Simulation summary

Within r2SCAN molecular dynamics, the recoil ejection of AlF from the surface of initially unterminated α-Al₂O₃(0001) carrying O-to-2 F replacements at 0.7 per nm² (AlF launched outward along the surface normal with 15.34 eV, all its atoms moving at one velocity, 2 Al-O and 1 Al-F surface bonds, Al 1.63 Å below the highest atom, 1.37 nm² cell at 0 K, single run) is found to have a highest force resisting detachment of AlF from the surface of 8.67 eV/Å, a vertical displacement of AlF at maximum force of 1.02 Å, an outgoing polar angle θ_out of AlF at the point of escape of 26 degrees, a lateral KE of the ejected AlF as it comes clear of 0.25 eV, a kinetic part of the AlF rovibrational energy at escape of 0.03 eV and an E_kin of the slab at the instant the ejected AlF clears the surface of 1.47 eV.